Sr5Ca3Ni2S12 (R32)
functional: PET-OMat-S (machine-learned potential)
formation energy per atom: -1.5 eV/atom

(10-10) HfRhAs surface (P-62m), 17.2 Å film
functional: HSE06
remark: doubtful: it includes the strain energy of another functional's geometry
surface energy: 2.1 J m⁻²

PdAu (C2/m)
functional: r²SCAN+SOC
N(E) within ~0.4 eV of EF: 0.816 states/eV per atom

barium hexafluoroplumbate (R-3)
functional: PBEsol
conduction-band effective mass: 0.74 mₑ